{"compound": "Sc3CuZn2", "space_group": "P4/mmm", "method": "r²SCAN", "ΔE_f [eV/atom]": -0.36}
{"compound": "tetragonal Li4Pt", "space_group": "I4/m", "method": "r²SCAN", "ΔE_f [eV/atom]": -0.35}
{"compound": "Pb4Sb6S13", "space_group": "C2/m", "method": "r2SCAN+rVV10", "ΔE_f [eV/atom]": -0.45}
{"compound": "hexagonal Nd8CoGa3", "space_group": "P6_3mc", "method": "r²SCAN", "ΔE_f [eV/atom]": -0.38}
{"compound": "TaRhPt2", "space_group": "I4/mmm", "method": "r²SCAN", "ΔE_f [eV/atom]": -0.71}
{"compound": "trigonal KPbInCl6", "space_group": "P-31c", "method": "r2SCAN+rVV10", "ΔE_f [eV/atom]": -1.64}
{"compound": "La2CuAg", "space_group": "Amm2", "method": "r²SCAN", "ΔE_f [eV/atom]": -0.18}
{"compound": "Na2UTiO6", "space_group": "R3", "method": "r²SCAN", "ΔE_f [eV/atom]": -2.95}
{"compound": "hexagonal Co2ZrGa", "space_group": "P6_3/mmc", "method": "r²SCAN", "ΔE_f [eV/atom]": -0.33}
{"compound": "tetragonal HfRhAl5", "space_group": "P4/mmm", "method": "r²SCAN", "ΔE_f [eV/atom]": -0.63}
{"compound": "NaBiSiS4", "space_group": "P21/c", "method": "r²SCAN", "ΔE_f [eV/atom]": -0.84}
{"compound": "LaYAu2Si2", "space_group": "P-3m1", "method": "r²SCAN", "ΔE_f [eV/atom]": -0.94}
{"compound": "tetragonal Mg3Au2Ge", "space_group": "P4/mmm", "method": "r²SCAN", "ΔE_f [eV/atom]": -0.42}
{"compound": "tetragonal CaPd5Si", "space_group": "P4/mmm", "method": "r²SCAN", "ΔE_f [eV/atom]": -0.64}
{"compound": "FeNi", "space_group": "C2/m", "method": "r²SCAN", "ΔE_f [eV/atom]": -0.03}
{"compound": "hexagonal YbC6", "space_group": "P6_3/mmc", "method": "r²SCAN", "ΔE_f [eV/atom]": -0.06}
{"compound": "orthorhombic Ba2PbPuS5", "space_group": "Cmc2_1", "method": "r2SCAN+rVV10", "ΔE_f [eV/atom]": -1.80}
{"compound": "rhombohedral Li3Np3TiS8", "space_group": "R-3m", "method": "r²SCAN", "ΔE_f [eV/atom]": -1.82}
{"compound": "monoclinic C14H10N4O6", "space_group": "P2_1/c", "method": "r2SCAN+rVV10", "ΔE_f [eV/atom]": -0.16}
{"compound": "monoclinic Cs3BS3", "space_group": "P2_1/c", "method": "r2SCAN+rVV10", "ΔE_f [eV/atom]": -1.28}
{"compound": "triclinic Pd4Te3Br4", "space_group": "P-1", "method": "r2SCAN+rVV10", "ΔE_f [eV/atom]": -0.42}
{"compound": "triclinic V3OF11", "space_group": "P1", "method": "r2SCAN+U+rVV10", "ΔE_f [eV/atom]": -2.88}
{"compound": "trigonal K3SrNp2O9", "space_group": "P-3m1", "method": "r²SCAN", "ΔE_f [eV/atom]": -2.72}
{"compound": "orthorhombic Ba2NpS4", "space_group": "Pbam", "method": "r2SCAN+rVV10", "ΔE_f [eV/atom]": -2.22}